At the r2SCAN on r2SCAN+rVV10 geometries level, a substrate-free ZrO$_{2}$ film with a thickness of 3 cation layers, cut parallel to the (001) plane of the polar Pca21 crystal (1 O²⁻ relocated to the positive face from the negative face for every 53 Å², 1 by 2 surface cell, polar direction parallel to c) (remark: not checked against measurements; the bare film is only metastable; it may have no barrier to the lower form; only metastable) shows an energy change from the bare film (per pair of charges put on the faces, negative if favorable) of -2.037 eV.